We ran r²SCAN on Mo migration by the interstitial mechanism in TiSi2 in Fddd (axes a < b < c) and found that its μ(Mo) at the transition state is 0.0 μB, its saddle-point relaxation volume is 24.0 Å³, its minimum Mo-Si distance at the transition state is 2.35 Å and its minimum Mo-Ti distance at the transition state is 2.41 Å. When the Mo impurity on the (111) surface of Cu in Fm-3m (Mo dopant occupying a surface Cu lattice site at the step foot, one dopant per 7.6 Å step length, non-reconstructed (332) vicinal slab, 11.7 Å terraces, close-packed B-step with a triangular microfacet) is calculated with GGA-PBEsol, the local magnetic moment on Mo is 0.0 μB. We ran r²SCAN on Mo migration by the interstitial mechanism in Ti2AlC in P63/mmc and found that its magnetic moment of Mo in the lowest-energy state is 0.0 μB, its relaxation volume in the lowest-energy state is 11.2 Å³, its shortest Mo–Al interatomic distance in the most stable configuration is 2.43 Å and its shortest Mo–Ti interatomic distance in the most stable configuration is 2.61 Å. When molybdenum diffusion via vacancies in Zr in P63/mmc (on the Zr sublattice, in a pair with one Zr vacancy) is calculated with r²SCAN, the μ(Mo) at the transition state is 0.0 μB, the saddle-point relaxation volume is -20.5 Å³ and the minimum Mo-Zr distance at the transition state is 2.59 Å. When the Mo impurity on the (0001) surface of Ru in P63/mmc (close-packed A step with fourfold microfacet, stepped (01-19) without reconstruction (A and B steps alternate, average terrace width 10.5 Å), substitutional Mo_Ru in the surface layer at the step bottom, 8.1 Å of step per Mo) is calculated with r2SCAN+rVV10 on rescaled PBEsol geometries, the local magnetic moment on Mo is 0.0 μB. We ran r²SCAN on interstitial Mo in amorphous Cu50Zr50 (initially placed in the largest voids and relaxed, averaged over sites) (remark: a learned potential made the glass) and found that its magnetic moment on Mo at its relaxed site is 0.0 μB and its separation of the molybdenum atom from its closest neighbor in the relaxed state is 2.55 Å.